formula, symmetry, case, functional, remark, result
HfZrSn2S8, P2/m, +2.25% shear strain between [100] and [010], r²SCAN+D3(BJ), -, total energy per atom referenced to zero strain 1.544 meV/atom; tangential stress 0.958 GPa
TcCs2F6, #164, +0.75% [1-100]/[0001] shear strain, MACE-MPA-0 (machine-learned potential), -, total energy per atom referenced to zero strain 0.024 meV/atom; tangential stress 0.047 GPa
ZnCdSe2, #156, -2.4% isotropic strain within the (0001) plane, PET-OMat-S+D3(BJ) (machine-learned potential), -, total energy per atom referenced to zero strain 9.157 meV/atom; mean in-plane normal stress in the tension-positive convention -2.432 GPa
ScCuAl4Ge2, R-3m, +2.4% shear strain between [0001] and [11-20], PET-MAD-S 1.6 (machine-learned potential), -, total energy per atom referenced to zero strain 1.485 meV/atom; tangential stress 1.111 GPa
Pd5Pt2, #12, +1% isotropic strain within the (001) plane, SevenNet-l3i5 (machine-learned potential), -, total energy per atom referenced to zero strain 2.012 meV/atom; mean in-plane normal stress in the tension-positive convention 2.035 GPa
Sn2CoLa6, #189, +1.5% isotropic strain within the (0001) plane, PET-OMat-S (machine-learned potential), -, total energy per atom referenced to zero strain 0.771 meV/atom; mean in-plane normal stress in the tension-positive convention 0.253 GPa
ZrTiCo2, Fm-3m, "-2.4% biaxial strain in the (111) plane, other dimensions held", PET-OMat-S (machine-learned potential), -, total energy per atom referenced to zero strain 16.90 meV/atom; mean in-plane normal stress in the tension-positive convention -7.923 GPa
HgCdBeSe3, #156, +1% isotropic strain within the (0001) plane, PBEsol, -, total energy per atom referenced to zero strain 1.145 meV/atom; mean in-plane normal stress in the tension-positive convention 0.821 GPa
Pd3Ti, #59, "ε_biax = +3% in the (001) plane, all other strains zero", PBEsol, -, total energy per atom referenced to zero strain 33.11 meV/atom; mean in-plane normal stress in the tension-positive convention 11.65 GPa
Mn4MoTi, #216, +0.8% isotropic strain within the (001) plane, MACE-MPA-0 (machine-learned potential), -, total energy per atom referenced to zero strain 1.163 meV/atom; mean in-plane normal stress in the tension-positive convention 1.839 GPa
α-MoNiO4, -, +1.6% isotropic strain within the (001) plane, MACE-MPA-0 (machine-learned potential), -, total energy per atom referenced to zero strain 3.156 meV/atom; mean in-plane normal stress in the tension-positive convention 2.394 GPa
TiCoScSi2, #12, +2% isotropic strain within the (100) plane, PET-OMat-S (machine-learned potential), -, total energy per atom referenced to zero strain 9.171 meV/atom; mean in-plane normal stress in the tension-positive convention 4.779 GPa
2H-Si, -, -3.6% isotropic strain within the (11-20) plane, LDA, -, total energy per atom referenced to zero strain 34.18 meV/atom; mean in-plane normal stress in the tension-positive convention -7.596 GPa
Ir5Sc4Y, #123, +0.8% isotropic strain within the (001) plane, PBEsol, "doubtful: the k-mesh, or the interpolation on it, may be too coarse", total energy per atom referenced to zero strain 2.038 meV/atom; mean in-plane normal stress in the tension-positive convention 2.506 GPa
BaGe3Te4, #6, +0.75% isotropic strain within the (100) plane, PBEsol, -, total energy per atom referenced to zero strain 0.683 meV/atom; mean in-plane normal stress in the tension-positive convention 0.481 GPa
Cu4P3S4, #2, -2.4% isotropic strain within the (001) plane, MACE-MPA-0 (machine-learned potential), -, total energy per atom referenced to zero strain 4.225 meV/atom; mean in-plane normal stress in the tension-positive convention -1.540 GPa
Nb2Ta2Ti2C3, #12, uniaxial [100] strain of +1.5%, SevenNet-0 (machine-learned potential), -, total energy per atom referenced to zero strain 1.406 meV/atom; longitudinal stress in uniaxial tension (+) or compression (−) 2.182 GPa
Ti3HfSi2Ge2, #6, uniaxial [001] strain of +1.5%, PET-MAD-S 1.6 (machine-learned potential), -, total energy per atom referenced to zero strain 1.783 meV/atom; longitudinal stress in uniaxial tension (+) or compression (−) 2.391 GPa
PdCo4Sc5, #123, -1% isotropic strain within the (001) plane, MACE-MPA-0 (machine-learned potential), -, total energy per atom referenced to zero strain 2.031 meV/atom; mean in-plane normal stress in the tension-positive convention -2.058 GPa
Ni8W, #139, uniaxial [100] strain of +1.2%, PET-OMat-S (machine-learned potential), -, total energy per atom referenced to zero strain 1.249 meV/atom; longitudinal stress in uniaxial tension (+) or compression (−) 2.886 GPa
Mo3W2Ta3, #44, +0.5% isotropic strain within the (010) plane, PET-MAD-S 1.6 (machine-learned potential), -, total energy per atom referenced to zero strain 0.735 meV/atom; mean in-plane normal stress in the tension-positive convention 1.484 GPa
AlAgMgSe3, #8, uniaxial [010] strain of -3%, PET-OMat-S (machine-learned potential), -, total energy per atom referenced to zero strain 3.775 meV/atom; longitudinal stress in uniaxial tension (+) or compression (−) -1.567 GPa
MoSr3O6, #14, +1% isotropic strain within the (100) plane, r2SCAN, -, total energy per atom referenced to zero strain 1.330 meV/atom; mean in-plane normal stress in the tension-positive convention 1.621 GPa
Ga5In2PSb6, #160, uniaxial [0001] strain of +2.4%, CHGNet 0.3.0+D3(BJ) (machine-learned potential), doubtful: it relaxed to a cell whose proportions differ from the given one's by over 8%, total energy per atom referenced to zero strain 1.743 meV/atom; longitudinal stress in uniaxial tension (+) or compression (−) 0.767 GPa